Computed values

crystal, space group, system, theory, remark, isotropic HFC a_iso for cobalt-59 [MHz], ⁵⁹Co dipolar hyperfine term A_dip (A∥ = A_iso + 2A_dip) [MHz]
zinc-blende Si₀.₅Ge₀.₅, -, "cobalt interstitial (Coᵢ), an ordered alloy, charge 0, spin 3/2, about Td symmetry, nucleus: Co with 4 Si at 2.44 to 2.45 Å and 6 Ge at 2.80 to 2.81 Å, part of the defect and with the most spin", DD-PBE0 on HSE06 geometries, "transition-metal guests' couplings missed their lab check; the orbital term is left out, and may be large", 264, 0.00
InGaZnO₄, P2/m, "cobalt dopant on a gallium site (CoGa), Ga and Zn ordered in rows, charge -1, spin 3/2, about Cs symmetry, nucleus: Co with 5 O at 2.00 to 2.26 Å, part of the defect and with the most spin", DD-PBE0 on HSE06 geometries, "transition-metal guests' couplings missed their lab check; the orbital term is left out, and may be large", -158, -12.3
BN, F-43m, "cobalt dopant on a boron site (CoB), charge 0, spin 1, about Cs symmetry, nucleus: Co with 4 N at 1.77 to 1.79 Å, part of the defect and with the most spin", r2SCAN on HSE06 geometries, "transition-metal guests' couplings missed their lab check; the orbital term is left out, and may be large; in a test radical the isotropic part was over 25% off the all-electron value", -72.6, 47.2